DFT results

At the RPBE level, Hf on Ti's site in TiSi2 [Fddd] (with a the shortest axis and c the longest) (remark: not checked against measurements) shows a formation energy above that of the most favorable Hf site, at the Ti-rich extreme where the formation energy of a native defect falls to zero of 0.00 eV, a formation energy above that of the most favorable Hf site, at the Si-rich extreme where the formation energy of a native defect falls to zero of 0.00 eV and a ΔE_f relative to the most stable Hf site (midpoint chemical potentials) of 0.00 eV.

According to DFT-r2SCAN, a Zn atom (bonded to 4 O; 3.84 Å from the defect) (the higher in coupling of 2 such) at an O vacancy holding one H (charge -1; as H on metal; the missing O was bonded to 2 Ga and 1 Zn; nearest metals Ga at 1.8 Å, Zn at 2.0 Å, Ga at 2.4 Å, Zn at 2.5 Å and Zn at 3.1 Å) in amorphous multicomponent oxide with In, Ga and Zn cations in a mole ratio of 1:3:6 (remark: such values missed their lab check; a learned potential made the glass; it may ionize in a larger cell; metals trap two of the electrons, and in HSE06 such forms are almost never as stable as charge +1; the sign means little, as η is near 1) has a zinc-67 quadrupolar coupling C_Q of 18.3 MHz and a quadrupole asymmetry parameter η of 0.98.

According to binary-encounter-Bethe (BEB) theory on Hartree-Fock orbitals with an ωB97M-V threshold, gaseous GeMe2Br (name: bromodimethylgermanium) (remark: not checked against measurements) has an electron-impact TICS at 50 eV of 13.1 Å², an electron-impact TICS at 70 eV of 13.4 Å², an electron-impact TICS at 100 eV of 12.6 Å², an electron-impact TICS at 200 eV of 9.56 Å², an electron-impact TICS at 500 eV of 5.40 Å² and an electron-impact TICS at 1000 eV of 3.22 Å².

According to DFT-PBEsol, polar orthorhombic (Pca21) Hf0.5Zr0.5O2 with Ce on 6.25% of the cation sites ((111) thin film under -2% epitaxial strain, equal biaxial, one Hf15Zr15Ce2O64 SQS supercell, single-domain, Cartesian 1 along the longest lattice vector of the polar cell, 3 along +P with fluorite as the zero of polarization) (remark: not checked against measurements) has an effective thin-film piezoelectric coefficient d33,f (substrate-clamped, along the surface normal) of -3.77 pm/V.

At the DFT-PBEsol level, H atom adsorption on the (0001) surface of hexagonal Ru [P63/mmc] (unreconstructed, with the B step (close-packed, with a triangular microfacet), on the vicinal (01-19) surface with terraces 10.5 Å wide on average, between A and B steps in turn, one H per 8.1 Å of step, with H in the terrace's middle, bonded to 1 Ru of the terrace) (remark: not checked against measurements; on a coarse k-mesh; may be a saddle) shows a relative energy ΔE with respect to the preferred site in the middle of the terrace of 0.49 eV.

At the PBEsol ΔSCF on r2SCAN+rVV10 geometries level, a surface Rh atom (bonded to 9 Rh, and to Cl and Mo of the adsorbate; 0.1 Å above the adsorbate-free surface's top heavy atom) beside intact adsorbed MoO2Cl2 on pristine Rh(111) (at a coverage of 1.01/nm²) (remark: its lab check passed, but had no case like this; at best metastable, as a reacted form is lower) shows a binding energy of the Rh 3d5/2 photoemission line (zero at the Fermi level, calibrated using one measured line) of 307.16 eV and an E_B(Rh 3d5/2) − E_B(substrate Rh 3d5/2) of -0.06 eV.

At the HSE06+D3(BJ) level, an O vacancy near the interface of amorphous HfO2 on monolayer WSe2 (a-HfO2 side, 1.5 Å from interface 2, site with 3 Hf nearest neighbors) (remark: one site in one model; one charge is only metastable; this method missed its lab check; includes rebonding) shows a vertical level above valence band of monolayer WSe2 (charge 0 to +1) of 0.99 eV, a structural relaxation energy after vertical charging, q = 0 to q = +1 of 0.84 eV and a 1D configuration coordinate offset ΔQ, charge states +1/0 of 8.1 amu^½ Å.

At the PBEsol (partly with r2SCAN force constants) + T-matrix and Boltzmann transport level, a Ge-for-Sb substitution in AlSb (1E20 defects/cc, defect charge -1, free-carrier scattering off) (remark: the same calculation in r2SCAN missed its lab check on dopants that give free carriers; the defect's scattering is probably a little low) shows a mean phonon relaxation rate due to defect scattering at 0.5 THz of 0.016 ns⁻¹, a mean phonon relaxation rate due to defect scattering at 1 THz of 0.34 ns⁻¹, a mean phonon relaxation rate due to defect scattering at 1.5 THz of 3.0 ns⁻¹, a mean phonon relaxation rate due to defect scattering at 2 THz of 12 ns⁻¹ and a mean phonon relaxation rate due to defect scattering at 3 THz of 15 ns⁻¹.